Simulation summary

With transition-state theory on optB88-vdW//r²SCAN+rVV10, we obtain for tetrakis(dimethylamido)hafnium adsorbed on a full inhibitor layer of benzotriazole (bound by benzotriazole + OH* → C6H4N3* + H2O; 4.2 per nm²), less one molecule per cell, on amorphous HfO2 surface bearing 6.7 OH groups per nm² (1.19 nm² periodic slab model) (remark: not checked against measurements; one patch of a glass that a learned potential made; with estimated vibrations) an Arrhenius Ea for molecular desorption at 250 °C of 0.93 eV, a log10 of the rate constant for non-dissociative desorption in s⁻¹ at 150 °C of 8.0, a log10 of the rate constant for non-dissociative desorption in s⁻¹ at 250 °C of 10.1 and a log10 of the rate constant for non-dissociative desorption in s⁻¹ at 350 °C of 11.5.
With transition-state theory on r²SCAN+rVV10, we obtain for bis(N,N'-diisopropylacetamidinato)manganese adsorbed on amorphous SiO2 surface bearing 4.1 OH groups per nm² (1.45 nm² periodic slab model) (remark: not checked against measurements; one patch of a glass that a learned potential made; the slab has a lower form) an Arrhenius Ea for molecular desorption at 250 °C of 1.78 eV, a log₁₀ of the Arrhenius prefactor for desorption of the intact molecule, in s⁻¹, at 250 °C of 21.6, a log10 of the rate constant for non-dissociative desorption in s⁻¹ at 150 °C of 0.4, a log10 of the rate constant for non-dissociative desorption in s⁻¹ at 250 °C of 4.5, a log10 of the rate constant for non-dissociative desorption in s⁻¹ at 350 °C of 7.2 and a log10 of the rate constant for non-dissociative desorption in s⁻¹ at 450 °C of 9.2.
Calculations on tetrakis(dimethylamido)hafnium adsorbed on a full inhibitor layer of benzenethiol (bound by PhSH → C6H5S* + ½ H2; 2.0 per nm²), less one molecule per cell, on clean tungsten (110) surface (1.48 nm² periodic slab model) with transition-state theory on rev-vdW-DF2//r²SCAN+rVV10 (remark: not checked against measurements; with estimated vibrations) yield an Arrhenius Ea for molecular desorption at 250 °C of 1.92 eV, a log10 of the rate constant for non-dissociative desorption in s⁻¹ at 150 °C of 0.7, a log10 of the rate constant for non-dissociative desorption in s⁻¹ at 250 °C of 5.1 and a log10 of the rate constant for non-dissociative desorption in s⁻¹ at 350 °C of 8.1.
With transition-state theory on optB88-vdW//r²SCAN+rVV10, we obtain for MoO2Cl2 adsorbed on a full inhibitor layer of pyridine (bound by pyridine → C5H4N* + ½ H2; 4.6 per nm²) on bare Mo(110) (1.54 nm² cell) (remark: not checked against measurements; it binds more strongly between the inhibitors; the adsorbed precursor is ionized, so this holds only at about one per cell; with estimated vibrations) an Arrhenius Ea for molecular desorption at 400 °C of 1.12 eV, a log10 of the rate constant for non-dissociative desorption in s⁻¹ at 250 °C of 5.6, a log10 of the rate constant for non-dissociative desorption in s⁻¹ at 400 °C of 8.1 and a log10 of the rate constant for non-dissociative desorption in s⁻¹ at 550 °C of 9.6.
Calculations on tetrakis(dimethylamido)hafnium adsorbed on a full inhibitor layer of pentanenitrile (bound by BuCN → C5H8N* + ½ H2; 2.5 per nm²), less one molecule per cell, on clean ruthenium (0001) surface (1.57 nm² periodic slab model) with transition-state theory on rev-vdW-DF2//r²SCAN+rVV10 (remark: not checked against measurements; with estimated vibrations) yield an Arrhenius Ea for molecular desorption at 250 °C of 1.68 eV, a log10 of the rate constant for non-dissociative desorption in s⁻¹ at 150 °C of 3.5, a log10 of the rate constant for non-dissociative desorption in s⁻¹ at 250 °C of 7.4 and a log10 of the rate constant for non-dissociative desorption in s⁻¹ at 350 °C of 9.9.
Calculations on MoO2Cl2 adsorbed on a full inhibitor layer of (dimethylamino)trimethylsilane (bound by SiMe3(NMe2) → SiC5H14N* + ½ H2; 1.9 per nm²), less one molecule per cell, on bare Cu(110) (1.08 nm² cell) with transition-state theory on r²SCAN+rVV10 (remark: not checked against measurements; with estimated vibrations) yield an Arrhenius Ea for molecular desorption at 400 °C of 2.65 eV, a log₁₀ of the Arrhenius prefactor for desorption of the intact molecule, in s⁻¹, at 400 °C of 17.2, a log10 of the rate constant for non-dissociative desorption in s⁻¹ at 250 °C of -8.4, a log10 of the rate constant for non-dissociative desorption in s⁻¹ at 400 °C of -2.7 and a log10 of the rate constant for non-dissociative desorption in s⁻¹ at 550 °C of 0.9.
With transition-state theory on r²SCAN+rVV10, we obtain for bis(ethylcyclopentadienyl)ruthenium adsorbed on a full inhibitor layer of pentanenitrile (bound by BuCN → C5H8N* + ½ H2; 2.8 per nm²), less one molecule per cell, on TiN(100) (clean surface) (1.78 nm² periodic slab model) (remark: not checked against measurements; its electronic state is in doubt; with estimated vibrations) an Arrhenius Ea for molecular desorption at 250 °C of 1.30 eV, a log₁₀ of the Arrhenius prefactor for desorption of the intact molecule, in s⁻¹, at 250 °C of 18.2, a log10 of the rate constant for non-dissociative desorption in s⁻¹ at 150 °C of 2.8, a log10 of the rate constant for non-dissociative desorption in s⁻¹ at 250 °C of 5.8 and a log10 of the rate constant for non-dissociative desorption in s⁻¹ at 350 °C of 7.8.